Calculated properties

DFT (LDA) run on tetragonal RuPtGa₂ [P4/mmm] finished: average volume per atom = 13.6 A^3/atom
PET-MAD-S 1.6+D3(BJ) (machine-learned potential) run on tetragonal BaSrHf₂O₆ [P4/mmm], under biaxial strain of +3% in the (001) plane finished: average volume per atom = 14.8 A^3/atom